Calculated properties

PBEsol predicts that a substitutional F impurity in diamond (carbon) (defect charge +2, spin magnetic moment 1 μB) (remark: from a small supercell, whose images affect the defect strongly; rough, as it relaxed to another structure than r2SCAN's; that move may be an artifact of one k-point) has a F–C interatomic distance (3 closest C neighbours) of 1.79 Å and an interatomic distance r(F–C) to the 4th closest C atom of 1.85 Å.